First-principles data

CuGa3As2Te2 (space group P-4m2), (114) surface, ending in CuGa3As2Te2 over CuGa3As2Te2, from the bulk band edges | HSE06 | ionization energy: 4.99 eV
Mn2Sb3Te (space group Pm), (101) face, Sb termination above 2 Mn, Sb and Sb and, on the other side, Te termination above Sb | r2SCAN | mean surface energy: 0.73 J/m² | mean tensile surface stress averaged over directions: 0.7 N/m
Al6NaRb2F21 (space group C2), Al interstitial | r2SCAN with HSE06 band edges (remark: By its imaginary polar vibration the perfect crystal would distort at 0 K, and these numbers are for the undistorted form) | zero phonon line (hole capture at charge 0): 7.51 eV | relaxation energy (hole capture at charge 0): 1.10 eV | mean phonon energy (hole capture at charge 0): 60 meV | lower bound on the Huang Rhys factor (hole capture at charge 0): 18.4 | classical barrier to nonradiative capture (hole capture at charge 0): 9.36 eV | emission peak if radiative (hole capture at charge 0): 6.41 eV
BaAs2O6 (space group C2/c), (110) face, O termination above Ba | r2SCAN | tensile surface stress averaged over directions: 0.4 N/m
ZnAgPO4 (space group P21), C dopant on an O site, site 2a at 0.33 0.47 0.16 | r2SCAN with HSE06 band edges | unpaired electrons (charge +2): 0.00 | unpaired electrons (charge +1): 1 | unpaired electrons (charge 0): 2 | unpaired electrons (charge -1): 1 | unpaired electrons (charge -2): 0.00
Pd5Mn3 (space group Cmmm), (110) face, MnPd termination above Pd | r2SCAN | work function: 3.99 eV
Ba0.733Sr0.267S3 (space group P-421m), random alloy | r2SCAN+rVV10 | formation energy: -1.29 eV/atom
CdAg2GeS4 (space group Pna21), (110) face, S termination above Ag3GeS | r2SCAN | filled surface states above valence top: 0.31 eV | tensile surface stress averaged over directions: 0.1 N/m